Computed values

bare (110)-oriented tungsten surface, surface W atom (bonded to H and 10 W, and to B of the adsorbate; level with the adsorbate-free surface's top heavy atom; one of 2 alike) beside reacted B2H6 (split into BH3 (on W), BH2 (on W) and H (on W)), coverage 0.88 per nm² / RPBE ΔSCF on r2SCAN+rVV10 geometries (remark: its lab check passed, but had no case like this; other products may be lower) / W 4f7/2 BE (vs. E_F, one-point calibration to experiment): 31.14 eV / W 4f7/2 relative binding energy (substrate line set to zero): -0.25 eV
orthorhombic Hf0.5Zr0.5O2 between W(001) electrodes, mean line of the regular W atoms inside the electrode in a stack / LAK ΔSCF on r2SCAN geometries (remark: one small model of the interface) / W 4f7/2 BE (vs. E_F, calibrated to one measured line): 31.01 eV
bare NiSi(010), in the setting Pnma, whose b is the shortest axis, W atom (bonded to 6 F, and to Si of the surface) of intact adsorbed WF6, coverage 0.89 per nm² / PBEsol ΔSCF on r2SCAN+rVV10 geometries (remark: its lab check passed, but had no case like this; the thin slab distorts; the surface is metastable, as it has a lower form; partly dissociated, with a bond stretched by over 18%; its calibration, in a metal, may not carry over; at best metastable, as a reacted form is lower; less sure for a transition metal in a compound) / W 4f7/2 BE (vs. E_F, one-point calibration to experiment): 33.82 eV
gaseous tungsten hexafluoride (WF6), W atom (bonded to 6 F), isolated molecule / PBEsol ΔSCF on r2SCAN+rVV10 geometries (remark: its lab check passed, but lacked some of these elements; its calibration, in a metal, may not carry over; functionals disagree widely; less sure for a transition metal in a compound) / vacuum-referenced W 4f7/2 core-level binding energy calibrated against one experimental peak: 45.18 eV
monoclinic HfO2(010) between W(110) electrodes with 5.6 more O per nm², W atom (bonded to 1 O at 2.04 Å and 10 W at 2.71 to 3.18 Å; bonded to the added O; 4.4 Å into the electrode from the electrode's outer plane) at interstitial O (3.5 Å into the electrode from the electrode's outer plane) in a stack / r2SCAN ΔSCF (remark: atoms' shifts narrowly missed their lab check; one small model of the interface) / W 4f7/2 BE (vs. E_F, calibrated to one measured line): 31.32 eV / W 4f BE shift vs. the mean BE inside the defect-free electrode: 0.22 eV
amorphous Al2O3 sandwiched between W(110) electrodes with 6.2 additional O atoms/nm², W atom (bonded to 1 O at 2.14 Å and 8 W at 2.63 to 3.12 Å; in the electrode's outer plane) in a stack / PBEsol ΔSCF on r2SCAN geometries (remark: atoms' shifts narrowly missed their lab check; one small model of the interface; the stack has a lower, rebuilt form) / W 4f7/2 BE (vs. E_F, calibrated to one measured line): 31.19 eV / XPS binding-energy shift of W 4f referenced to the average line in the electrode's interior: 0.03 eV / initial-state component of the tungsten 4f chemical shift from the mean peak position inside the electrode: 0.15 eV / W 4f final-state shift (screening part only) relative to the electrode-interior mean: -0.12 eV
amorphous SiO2 sandwiched between W(110) electrodes with 1.8 additional O atoms/nm², W atom (bonded to 2 O at 2.14 Å and 9 W at 2.64 to 3.20 Å; in the electrode's outer plane) in a stack / r2SCAN ΔSCF (remark: atoms' shifts narrowly missed their lab check; one small model of the interface; the stack has a lower, rebuilt form) / W 4f7/2 BE (vs. E_F, calibrated to one measured line): 31.20 eV / XPS binding-energy shift of W 4f referenced to the average line in the electrode's interior: 0.09 eV
bare Ir(111), W atom (in F4W; bonded to 4 F, and to Ir of the surface) of the adsorbed product of the step WF5* → WF4* + F* (earlier: WF6 dissociates at its bond to F), coverage 0.98 per nm² / RPBE ΔSCF on r2SCAN+rVV10 geometries (remark: its lab check passed, but had no case like this; its calibration, in a metal, may not carry over; the product may have lower forms; less sure for a transition metal in a compound) / W 4f7/2 BE (vs. E_F, one-point calibration to experiment): 34.04 eV
amorphous Al2O3 with 7.2 OH groups/nm², W atom (bonded to O and 4 Cl, and to O of the surface) of intact adsorbed WOCl4, coverage 0.90 per nm² / HSE06 ΔSCF on r2SCAN+rVV10 geometries (remark: its lab check passed, but had no case like this; one small patch, and a learned potential made the glass; the surface is metastable, as it has a lower form; its calibration, in a metal, may not carry over; a bond of the surface opens; less sure, as electrons probably drifted into a level that the hole pulls down; functionals disagree widely; less sure for a transition metal in a compound) / W 4f7/2 XPS peak position on a binding-energy scale zeroed at the adsorbate-free surface's vacuum level and calibrated with one measured line: 41.64 eV
β-Si3N4(0001) surface with 6.0 NH2 and 6.0 NH groups per nm², W atom (in C10H24N3W; bonded to 3 N, and to N of the surface) of the adsorbed product of the step N-H* + W(NtBu)2(NMe2)2 → N-W(NtBu)2(NMe2)* + HNMe2, coverage 0.67 per nm² / r2SCAN ΔSCF on r2SCAN+rVV10 geometries (remark: its lab check passed, but had no case like this; its calibration, in a metal, may not carry over; the product may have lower forms; less sure for a transition metal in a compound) / W 4f7/2 XPS peak position on a binding-energy scale zeroed at the adsorbate-free surface's vacuum level and calibrated with one measured line: 37.33 eV
clean RuAl(110) slab, W atom (in F4W; bonded to 4 F, and to Ru of the surface) of reacted WF6 (split into F4W (on Al and Ru) and 2 × F (on Al and Ru)), coverage 1.00 per nm² / RPBE ΔSCF on r2SCAN+rVV10 geometries (remark: its lab check passed, but had no case like this; its calibration, in a metal, may not carry over; other products may be lower; less sure for a transition metal in a compound) / W 4f7/2 BE (vs. E_F, one-point calibration to experiment): 33.49 eV
Ru(0001)-(2×2) with 0.25 ML of O in hcp sites, W atom (bonded to 6 C, and to 3 Ru of the surface) of intact adsorbed W(CO)6, coverage 0.99 per nm² / RPBE ΔSCF on r2SCAN+rVV10 geometries (remark: its lab check passed, but had no case like this; its calibration, in a metal, may not carry over; at best metastable, as a reacted form is lower; less sure for a transition metal in a compound) / W 4f7/2 BE (vs. E_F, one-point calibration to experiment): 31.36 eV